Calculations on tetragonal BaIr4In6(001) surface [I-42m, tetragonal] (film 9.9 angstroms in thickness) with r²SCAN+SOC yield a work function of 4.0 eV. Calculations on hexagonal TiB2(10-11) surface (film 10.1 angstroms in thickness) with LDA yield a work function of 4.9 eV. In experiments on TiB2 (P6/mmm), the work function is 4.19 eV.